Computed values

Au1 Bi1 [P6_3/mmc, hexagonal] by r2SCAN+SOC => volume 25.7 Å³ per atom
YCo4Ni8 [C2/m], neutral Co vacancy, 26-atom cell by DFT (r2SCAN) => DOS within ~0.4 eV of E_F 0.971 states/eV per atom, spin polarisation near the Fermi level -66.50 %, total spin moment m_s of the cell 21.34 μ_B, maximum spin magnetic moment on a single atom 1.869 μ_B
CaLa2Ru [C2/m], neutral Ru-on-La antisite (3-fold site), 24-atom cell by SCAN+rVV10 => DOS within ~0.4 eV of E_F 0.811 states/eV per atom
Hf1 O3 Ra1 [Pm-3m, cubic], neutral Ra antisite on the Hf site, 35-atom cell by rMS-RPBEl => total spin moment m_s of the cell 1.998 μ_B, maximum spin magnetic moment on a single atom 0.307 μ_B